Simulation summary

reaction Mo(PhEt)2* → Mo(cyclo[C(CHCH3)CHCHCHCHCH])(PhEt)* + H* on Mo(321) precovered with 7.8 O per nm², 1.67 nm² cell, PhEt: ethylbenzene by RPBE//rev-vdW-DF2 (remark: a pose with a barely broken bond is lower; an adsorbate's ring lies on the surface, and has nearly left its metal; an adsorbed state may be short-lived; the reactant is unbound in this method, so this means little) → activation energy from the adsorbed reactant 0.81 eV
(110) ZnF2 with one additional ZnF2 unit, ligand transfer F* + AlCl(CH3)2 → CH3* + AlFCl(CH3), which hands CH3 to the added Zn atom (originally bonded to 5 F), 1.65 nm² cell by transition-state theory on rev-vdW-DF2//r²SCAN+rVV10 (remark: r2SCAN+rVV10 missed its lab check on barriers; a higher saddle may lie on the way; a surface atom is also pulled from its site; the products lie above the transition state) → log10 of the surface reaction rate constant in s⁻¹ at 150 °C, from the adsorbed state 9.8, log10 of the surface reaction rate constant in s⁻¹ at 250 °C, from the adsorbed state 10.4, log10 of the surface reaction rate constant in s⁻¹ at 350 °C, from the adsorbed state 10.8
m-ZrO2, F–Sc defect pair (F_O–Sc_Zr), charge +1, spin 1/2, on the O site with 3 Zr at a mean 2.09 Å, about C1 symmetry, nucleus: Zr with 7 O at 2.05 to 2.24 Å, 2.19 Å from the atom with the most spin by r²SCAN on HSE06 geometries (remark: the isotropic part is numerically unsure by about 3 MHz; the isotropic part lacks core polarization; in a test radical the isotropic part was over 25% off the all-electron value) → isotropic ⁹¹Zr HFCC 9.48 MHz
gas-phase dissociative electron attachment e⁻ + AsMe2(OiPr) → AsMe(OiPr) + CH3⁻ by B2GP-PLYP-D3(BJ)//ωB97X-D3(BJ) (remark: not checked against measurements) → E_th (thermochemical, 0 K) 2.65 eV
amorphous phase of CaMgSi2O6, one H2 molecule, at one cell's lowest site, centred 2.56 Å from the nearest atom of the undisturbed glass, closest contact H to O 2.37 Å by rev-vdW-DF2 on r²SCAN+rVV10 geometries (remark: not checked against measurements; a learned potential made the glass) → solution energy E_sol (gas-phase reference, negative = bound) 0.01 eV
amorphous oxide with a metal composition of In:Ga:Zn = 1:4:1, 14 non-hydroxyl O atoms (those within 4 Å of the defect) at interstitial H (charge +1; as a hydroxyl; nearest metals Ga at 2.4 Å, Ga at 2.4 Å, Ga at 2.8 Å, Zn at 3.0 Å and Ga at 3.1 Å) by r2SCAN (remark: not checked against measurements; a learned potential made the glass; without the cell's charged background, about 0.2 eV higher per unit of positive charge) → mean O 1s ΔBE (initial state, same atoms, defective minus defect-free) 0.11 eV
monoclinic HfO2 [P21/c, No. 14], Al–Lu defect pair (Al_Hf–Lu_Hf), charge -1, spin 1/2, about C1 symmetry, nucleus: O with 3 Hf at 2.04 to 2.13 Å, 4.92 Å from the atom with the most spin by r²SCAN on HSE06 geometries (remark: this charge is never the stable one; in a test radical the isotropic part was over 25% off the all-electron value) → ¹⁷O isotropic hyperfine coupling constant -3.67 MHz, A_dip(¹⁷O) (A∥ = A_iso + 2A_dip) -2.87 MHz
CH3OH_ad → CH3_ad + OH_ad on ZrSi2(021) (Si-term., c < a < b) by rev-vdW-DF2 (remark: this method missed its lab check; a lower path, on which other bonds change too, may exist) → activation energy from the adsorbed reactant 1.37 eV, saddle-point energy with respect to the gaseous reactant 0.62 eV
CH3OH* → CH3* + OH* on PF3-precovered Ru(0001) (2.9 PF3/nm²), 1.02 nm² cell by harmonic transition-state theory on r²SCAN+rVV10//rev-vdW-DF2 (remark: the same calculation in rev-vdW-DF2 missed its lab check on clean surfaces' barriers; the program warned about an electronic state) → log10(k_f/s⁻¹) at 200 °C -3.2, log10(k_f/s⁻¹) at 300 °C -0.3, log10(k_f/s⁻¹) at 400 °C 1.8, log10 of the reverse rate constant in s⁻¹ at 300 °C, per site at unit coverages -9.4, log10 of the probability of reaction per impinging gas molecule at 300 °C, provided the layer does not block it -7.6
gaseous Ti(OMe)3(AsH3), name: (arsine)trimethoxotitanium by ωB97M-V//ωB97X-D3(BJ) (remark: not checked against measurements) → IE_ad 5.37 eV
surface-hydroxylated anatase TiO2(001) (4.7 OH_t/nm²), surface Ti atom (bonded to 6 O; 1.5 Å below the adsorbate-free surface's top heavy atom; one of 2 alike) beside intact adsorbed HfBr4, coverage 0.78 per nm² by r²SCAN+rVV10 (remark: the real surface's full reconstruction is left out) → shortest Ti–O bond length 1.82 angstrom, maximum bond distance r_max(Ti–O) 2.13 angstrom
diffusion of the Si self-interstitial along the coincidence interface of Si-terminated CoSi2(111) with two sheets of graphene, matched at 3:7 surface cells, rotated by 10.9°, graphene strained by 0.1% and 0.1% by RPBE+D4 (remark: the same calculation in r2SCAN missed its lab check; an idealized interface; the defect's lowest form includes an antisite, and might come apart; its electronic state is unsure; its dispersion energy is unsure) → defect formation energy at the boundary minus that of the same defect in bulk CoSi2 -1.57 eV
chlorine substituting for oxygen in amorphous indium zinc oxide with In:Zn = 1:2, at an O site originally bonded to Zn at 1.95 Å, Zn at 2.03 Å, In at 2.12 Å, In at 2.51 Å by HSE06 (relaxed in HSE06) (remark: a learned potential made the glass; not checked against measurements; one site in one model) → Fermi level, counted upwards from the conduction band minimum, at which the ion takes two electrons and parts into a neutral O vacancy and a distant ion (charge +1) 0.80 eV
beta-Si3N4 [P63/m, No. 176], C–Hf defect pair (C_Si–Hf_Si), charge -3, spin 1/2, about C1 symmetry, nucleus: Hf with 5 N at 2.03 to 2.32 Å, part of the defect, 3.17 Å from the atom with the most spin by r²SCAN on HSE06 geometries (remark: the isotropic part lacks core polarization) → isotropic hyperfine coupling constant of ¹⁷⁷Hf -2.89 MHz, ¹⁷⁷Hf dipolar HFC A_dip (A∥ = A_iso + 2A_dip) 5.84 MHz
amorphous In-Zn oxide (In:Zn = 2:1), O atom (bonded to 2 In and 1 Zn; 3.26 Å from the defect) at an O vacancy with one H 2.5 Å away (charge -1; as H on metal; the missing O was bonded to 4 In; the metals nearest to the vacant site are In at 1.6 Å, In at 1.9 Å, In at 2.4 Å, In at 2.6 Å and Zn at 3.6 Å) by r2SCAN (remark: such values missed their lab check; a learned potential made the glass; it may ionize in a larger cell; metals trap two of the electrons, and in HSE06 such forms are almost never as stable as charge +1) → ¹⁷O C_Q 4.64 MHz, electric field gradient asymmetry parameter 0.51
Si(100)-(2×1) passivated with one F per dimer atom (two per dimer), etch step (*Si)SiF3 + Br(g) → *Si• + SiBrF3(g) (Br• breaking the last Si-Si back bond; once the site has reacted with 2 F2), 1.18 nm² cell by HSE06-D3(BJ)//r²SCAN+rVV10 (remark: not checked against measurements; without the halogen atom's spin-orbit coupling) → E_ads of the reactant prior to reaction (more negative = stronger binding) -0.17 eV, energy of reaction between the separated reactants and the separated products -1.69 eV
3C-SiC (F-43m) with Mg on 6.25% of the Si sites (3.0×10²¹ cm⁻³), periodic array of neutral dopants, at the undoped r2SCAN lattice, no spin-orbit coupling by TASK on r²SCAN geometries (remark: not checked against measurements; its carriers are neither clearly free nor bound; the valence band edge is ill-defined) → calculated ⟨E⟩ − E_v of the minority-spin impurity band in the bandgap 0.46 eV, calculated E_bottom(in-gap impurity band, minority spin) − E_VBM 0.28 eV, calculated upper edge of the minority-spin impurity band in the gap, measured from the valence band maximum 0.69 eV, minority-spin (↓) in-gap IB filling 5 %, Mg character of the minority-spin in-gap impurity band 5 %, contribution of the atoms neighboring Mg to the minority-spin in-gap impurity band 46 %
amorphous InGaZnO4 with 6.9 OH groups/nm², N atom (bonded to 2 C and Hf, and to Ga of the surface) of intact adsorbed Hf(NEtMe)4, coverage 0.43 per nm² by r²SCAN ΔSCF on r²SCAN+rVV10 geometries (remark: its lab check passed, but had no case like this; one small patch, and a learned potential made the glass; the surface is metastable, as it has a lower form; at best metastable, as a reacted form is lower) → N 1s core ionization energy (relative to the vacuum level of the surface with no adsorbate, calibrated using one experimental peak) 403.28 eV
reaction Pt(MeCp)(CH3)3(g) + 41/4 O2(g) → Pt(s) + 9 CO2(g) + 11/2 H2(g) + 5/2 H2O(g) by rev-vdW-DF2 (remark: this method missed its lab check, putting depositions too far uphill) → E_elec(products) − E_elec(reactants) -41.65 eV, reaction free energy at 200 °C with each gas at 1 bar -45.22 eV, reaction free energy at 300 °C with each gas at 1 bar -45.82 eV, reaction free energy at 400 °C with each gas at 1 bar -46.44 eV
fcc Ir bicrystal with substitutional Th at its Σ5 (210)[001] symmetric tilt boundary, one Th atom per 0.17 nm² of boundary, pulled along its normal at 0 K with the lateral lattice held, 30-site bicrystal 3.9 Å across at its narrowest with boundaries 13 Å apart, strain counted from the clean bicrystal's length by r2SCAN (remark: not fully relaxed) → largest void radius at 24% strain (measured to the nearest nucleus) 3.0 angstrom, largest lateral slip between neighbouring atoms at 24% strain 2.1 angstrom
non-crystalline In-Zn oxide of metal composition In:Zn = 1:5, O atom (bonded to 2 In and 3 Zn; 3.83 Å from the defect) at interstitial H (charge -1; as a hydroxyl; nearest metals Zn at 2.3 Å, Zn at 2.3 Å, Zn at 2.6 Å, In at 2.6 Å and In at 2.6 Å) by r2SCAN (remark: such values missed their lab check; a learned potential made the glass; metals trap two of the electrons, and in HSE06 such forms are almost never as stable as charge +1) → ¹⁷O C_Q 2.25 MHz, electric field gradient asymmetry parameter 0.28
Al-terminated θ-CuAl2(001) surface with one Al atom at 2.3 Å depth replaced by Sc by BEEF-vdW on rescaled rev-vdW-DF2 geometries (remark: the same calculation in rev-vdW-DF2 missed its lab check on pure metals) → Sc-for-Al substitution energy vs. solid scandium and aluminum -0.56 eV, segregation energy ΔE_seg referenced to a like site 4.7 Å beneath the surface (negative values favour this site) 0.23 eV
reaction AlH3(N(CH3)3)* → AlH3* + N(CH3)3* on Al-terminated RuAl(100) precovered with 1.9 chd per nm², 1.61 nm² cell, chd: 1,3-cyclohexadiene by harmonic transition-state theory on RPBE//rev-vdW-DF2 (remark: only an estimate, as no saddle converged; may be too fast, as any rise to the separated fragments isn't counted) → log10(k_f/s⁻¹) at 200 °C 10.5, log10(k_f/s⁻¹) at 300 °C 11.2, log10(k_f/s⁻¹) at 400 °C 11.7, log10 of the probability of reaction per impinging gas molecule at 300 °C, provided the layer does not block it 0.0
Al4Sb3As [P-43m], N on As's site, an ordered alloy, in the growth that favours it most, with chemical potentials relative to the elements of -2.87 eV for N and -0.74 eV for As by r²SCAN+rVV10 with HSE06 band edges (remark: not checked against measurements) → defect formation energy of the 0 charge state for E_F at the valence band edge 2.91 eV, formation energy for E_F in the middle of the band gap 2.91 eV